First-principles data

When C1 Ca2 Fe2 Si2 in C2/m is calculated with r2SCAN (remark: With all its spins parallel, the crystal lies 14 meV per spin above this order in r2SCAN, which is far less than in the model. So its spins don't follow the model, and none of these values can be relied on), the mean atomic spin moment of iron including its induced spin density is 1.01 Bohr magnetons.
We ran r²SCAN+U+rVV10 on cesium hexabromotungstate(V) in R3m and found that its mean atomic spin moment of tungsten including its induced spin density is 1 Bohr magnetons.
We ran r²SCAN+U on Li4 Mn1 O6 Sb1 in C2 and found that its mean atomic spin moment of manganese including its induced spin density is 4 Bohr magnetons.
When Tl2AgF8 in C2/m is calculated with r2SCAN, the mean atomic spin moment of silver including its induced spin density is 1 Bohr magnetons.
When F6 Hg1 Ni2 in P$\bar{3}$1m is calculated with r²SCAN+U, the mean atomic spin moment of nickel including its induced spin density is 2 Bohr magnetons.
When HfMnNiAl5 in I4mm is calculated with r2SCAN, the mean atomic spin moment of manganese including its induced spin density is 3.18 Bohr magnetons.
When Cr1 O6 Ta1 Y1 in P$\bar{3}$1c is calculated with r²SCAN+U, the mean atomic spin moment of chromium including its induced spin density is 2 Bohr magnetons.
When cubic GeV$_4$S$_8$ is calculated with r2SCAN, the mean atomic spin moment of vanadium including its induced spin density is 1.55 Bohr magnetons.
We ran r²SCAN+U+rVV10 on NiC$_4$O$_4$·4H$_2$O in C2/c and found that its mean atomic spin moment of nickel including its induced spin density is 2 Bohr magnetons.
When Mn5 O12 V1 in C2/m is calculated with r²SCAN+U+rVV10, the mean atomic spin moment of vanadium including its induced spin density is 1 Bohr magnetons.
We ran r2SCAN on pyrochlore Lu$_2$Ir$_2$O$_7$ and found that its mean atomic spin moment of iridium including its induced spin density is 0.99 Bohr magnetons.
When Li4MnIrO6 in C2 is calculated with r²SCAN+U, the mean atomic spin moment of manganese including its induced spin density is 3 Bohr magnetons and the mean atomic spin moment of iridium including its induced spin density is 1 Bohr magnetons.